[r2SCAN+rVV10] ordered SnS0.2Se0.8 (I4/mmm, No. 139): enthalpy of formation = -0.45 eV per atom
[r2SCAN] SnGeSi3 (R-3m), Bi substituting for Sn, 1 in 6: substitutional energy = 1.23 eV
[PET-OMAD-S (machine-learned potential)] BaAu2SiSe4 (I222): wavenumber of the lowest-lying optical phonon at the Brillouin zone centre (negative if imaginary) = 26.16 cm⁻¹
[BEEF-vdW] Pt2ScLaO8 (P-1, No. 2): density of electronic states g(E) within roughly 0.4 eV on either side of the Fermi level = 0.535 states/eV per atom
[rMS-RPBEl] (110)-oriented AgAu4 surface (C2/m, No. 12), 3.4 Å film (remark: doubtful: it includes the strain energy of another functional's geometry): E_surf = 1.03 J/m2
[r2SCAN] NiScMg (P4/mmm, No. 123): theoretical energy band gap = 0.00 eV
[N12-SX] (11-20)-oriented Cu3Sr surface (R-3m, No. 166), 4.2 Å film (remark: doubtful: it includes the strain energy of another functional's geometry): E_surf = 0.97 J/m2
[r2SCAN] BiSn3In4Au4 (Pm, No. 6): enthalpy of formation = -0.14 eV per atom
[optB86b-vdW] Au2Cu3InSn6 (R-3), neutral Au-on-Cu antisite (next to 1 Au, 1 In and 6 Sn), 24-atom cell: density of electronic states g(E) within roughly 0.4 eV on either side of the Fermi level = 0.382 states/eV per atom
[r2SCAN] L12 AgPt3, As incorporated on the Ag sublattice (As_{Ag}), 1 in 8: density of electronic states g(E) within roughly 0.4 eV on either side of the Fermi level = 0.784 states/eV per atom
[r2SCAN] Zn4Sr2Ba (Immm, No. 71): volume per atom = 30.1 Å³ per atom
[r2SCAN+SOC] AgCa5 (C2/m, No. 12), neutral native Ag interstitial (Ag_{i}), 36-atom cell: density of electronic states g(E) within roughly 0.4 eV on either side of the Fermi level = 0.961 states/eV per atom